{"compound": "Bi2Se3", "system": "atomically thin sheet", "method": "rev-vdW-DF2", "ionisation energy [eV]": 6.15}
{"compound": "PbSe", "system": "atomically thin sheet, -0.5% uniaxial strain in its plane, at right angles to a shortest lattice vector", "method": "DFT-PBEsol", "ionisation energy [eV]": 4.39}
{"compound": "BrNZn2", "system": "atomically thin sheet, +2% biaxial strain in its plane", "method": "PBEsol+SOC", "ionisation energy [eV]": 4.55}
{"compound": "HfSe4Zr", "system": "atomically thin sheet, +3% uniaxial strain along a shortest lattice vector, other dimensions held", "method": "rVV10", "ionisation energy [eV]": 5.53}
{"compound": "GeSSe", "system": "sheet", "method": "DFT-PBE", "ionisation energy [eV]": 5.45}
{"compound": "PtS2Se2Zr", "system": "atomically thin sheet, +1.5% uniaxial strain along a shortest lattice vector", "method": "WC", "remark": "doubtful", "ionisation energy [eV]": 5.91}
{"compound": "Al2SSe", "system": "atomically thin sheet", "method": "WC", "remark": "doubtful", "ionisation energy [eV]": 6.08}
{"compound": "HfSe2", "system": "atomically thin sheet, on the lattice of HfS2", "method": "DFT-HSE06", "ionisation energy [eV]": 5.54}
{"compound": "BrOV", "system": "atomically thin sheet, +4% biaxial strain in its plane", "method": "optB86b-vdW+U", "ionisation energy [eV]": 6.50}
{"compound": "Cl2Pb", "system": "atomically thin sheet, on the lattice of PbBr2", "method": "DFT-PBE", "ionisation energy [eV]": 7.33}
{"compound": "CdZnBr4", "system": "sheet", "method": "PBE+U", "ionisation energy [eV]": 7.01}
{"compound": "SSe5Sn2Zr", "system": "atomically thin sheet, on the lattice of TiSn2SSe5", "method": "DFT-PBE", "remark": "doubtful", "ionisation energy [eV]": 5.61}
{"compound": "SSb2Te2", "system": "atomically thin sheet, +0.75% biaxial strain in its plane", "method": "PBE+D2", "remark": "doubtful", "ionisation energy [eV]": 5.78}
{"compound": "LiBr", "system": "sheet", "method": "DFT-PBEsol", "ionisation energy [eV]": 7.33}
{"compound": "GeSe", "system": "atomically thin sheet", "method": "PW91", "ionisation energy [eV]": 4.57}
{"compound": "MoSSe", "system": "atomically thin sheet", "method": "DFT-r2SCAN", "remark": "doubtful", "ionisation energy [eV]": 5.65}
{"compound": "GeSc2Te4", "system": "atomically thin sheet, +2.4% uniaxial strain along a shortest lattice vector", "method": "DFT-PBEsol", "ionisation energy [eV]": 5.33}
{"compound": "Br6Mg2Sn", "system": "atomically thin sheet", "method": "DFT-PBE", "ionisation energy [eV]": 6.22}
{"compound": "GeSb2Se4", "system": "sheet", "method": "rev-vdW-DF2", "remark": "doubtful", "ionisation energy [eV]": 5.04}
{"compound": "BiIO", "system": "atomically thin sheet", "method": "LAK", "ionisation energy [eV]": 6.54}
{"compound": "ZrAsBr", "system": "sheet, +2.4% uniaxial strain in its plane, at right angles to a shortest lattice vector, other dimensions held", "method": "DFT-PBEsol", "remark": "doubtful", "ionisation energy [eV]": 5.23}
{"compound": "MoS4W", "system": "atomically thin sheet, +1.6% uniaxial strain along a shortest lattice vector", "method": "HSE06@PBE", "ionisation energy [eV]": 6.02}
{"compound": "Ge2S5Sb2", "system": "atomically thin sheet", "method": "DFT-PBEsol", "ionisation energy [eV]": 5.44}
{"compound": "GeSb4SnTe8", "system": "atomically thin sheet, +1% uniaxial strain along a shortest lattice vector", "method": "rev-vdW-DF2", "ionisation energy [eV]": 4.83}
{"compound": "Bi2SnTe4", "system": "atomically thin sheet", "method": "DFT-HSE06", "ionisation energy [eV]": 5.31}
{"compound": "SeTeW", "system": "atomically thin sheet", "method": "HSE06@PBE", "remark": "doubtful", "ionisation energy [eV]": 5.41}
{"compound": "SSeZr", "system": "atomically thin sheet", "method": "DFT-PBE", "remark": "doubtful", "ionisation energy [eV]": 6.48}
{"compound": "HfTe2", "system": "sheet", "method": "DFT-r2SCAN", "ionisation energy [eV]": 4.81}
{"compound": "TiSnS4", "system": "sheet", "method": "rSCAN", "ionisation energy [eV]": 6.79}
{"compound": "Se2W", "system": "atomically thin sheet", "method": "DFT-r2SCAN", "ionisation energy [eV]": 5.33}
{"compound": "GaSe", "system": "atomically thin sheet, -1.2% biaxial strain in its plane", "method": "DFT-r2SCAN", "ionisation energy [eV]": 6.10}
{"compound": "Ge3SSe5", "system": "atomically thin sheet, on the lattice of Pt3SSe5", "method": "DFT-PBE", "remark": "doubtful", "ionisation energy [eV]": 5.86}